Computed values

* CuAu-ordered GaAlAs2, Ir-for-Ga substitution (Ir_Ga), ordered phase of the alloy: DD-RSH-CAM distance from the Ir atom to its nearest neighbour, As (charge +2) 2.35 Å, displacement of the Ir atom from the lattice site (charge +2) 0.05 Å, distance from the Ir atom to its nearest neighbour, As (charge +1) 2.37 Å, displacement of the Ir atom from the lattice site (charge +1) 0.04 Å, distance from the Ir atom to its nearest neighbour, As (charge 0) 2.38 Å, displacement of the Ir atom from the lattice site (charge 0) 0.02 Å